First-principles data

r2SCAN+rVV10 with HSE06 band edges predicts that the orthorhombic Sr3Sn2O7(100)/tetragonal PrOBr(001) interface (remark: 4f levels left out) has a valence offset (film less substrate) of 2.18 eV and a conduction offset (film less substrate) of 0.93 eV.

r2SCAN+rVV10 with HSE06 band edges gives Pna21 CdP2(100) on I41/amd In2S3(001) a valence offset (film less substrate) of 1.24 eV and a conduction offset (film less substrate) of 1.43 eV.

r2SCAN+rVV10 with HSE06 band edges gives the tetragonal KrF2(112)/monoclinic AlGa3N4(010) [wurtzite (11-20)] interface a valence offset (film less substrate) of -1.11 eV and a conduction offset (film less substrate) of -0.20 eV.

r2SCAN+rVV10 with HSE06 band edges predicts that the cubic TiPtGe(110)/orthorhombic P2O5(100) interface has a valence offset (film less substrate) of 6.71 eV and a conduction offset (film less substrate) of 0.61 eV.

r2SCAN+rVV10 with HSE06 band edges predicts that the cubic Cu3TaSe4(100)/tetragonal Ba2OTe(001) interface has a valence offset (film less substrate) of -0.30 eV and a conduction offset (film less substrate) of -0.32 eV.

r2SCAN+rVV10 with HSE06 band edges predicts that I41/amd ZrSiO4(110) on C2/c YNbO4(010) has a valence offset (film less substrate) of -0.21 eV and a conduction offset (film less substrate) of 1.10 eV.

r2SCAN+rVV10 with HSE06 band edges predicts that the trigonal Er2O2Se(0001)/cubic Cs2TeCl6(111) interface (remark: 4f levels left out) has a valence offset (film less substrate) of 2.51 eV and a conduction offset (film less substrate) of 2.29 eV.

r2SCAN+rVV10 with dielectric-dependent hybrid r2SCAN band edges gives the hexagonal AlN(11-20)/cubic Si(110) interface (remark: this method missed its lab check) a valence offset (film less substrate) of -3.36 eV and a conduction offset (film less substrate) of 2.21 eV. In experiments on the interface of Si with AlN, the valence band offset is 2.8 eV (in size, film, XPS) and the conduction band offset is 2.3 eV (AlN's edge is the higher, film, evaluated from XPS band alignment).

r2SCAN+rVV10 with HSE06 band edges predicts that I-42d CuGaSe2(110) on P-4m2 InGaP2(112) [zincblende (110)], fit 2 (remark: not checked against measurements) has a valence offset (film less substrate) of 0.10 eV and a conduction offset (film less substrate) of -0.31 eV.

r2SCAN+rVV10 with HSE06 band edges predicts that P-3m1 CaZn2As2(10-11) on P4mm BaTiO3(100) has a valence offset (film less substrate) of 3.42 eV and a conduction offset (film less substrate) of 1.35 eV.

r2SCAN+rVV10 with HSE06 band edges gives the hexagonal MoSe2(0001)/cubic Cu3TaSe4(110) interface a valence offset (film less substrate) of -0.35 eV and a conduction offset (film less substrate) of -1.34 eV.

r2SCAN+rVV10 with HSE06 band edges predicts that P-3m1 Ag2BaS2(0001) on C2/c LuNbO4(010) has a valence offset (film less substrate) of 3.38 eV and a conduction offset (film less substrate) of 0.16 eV.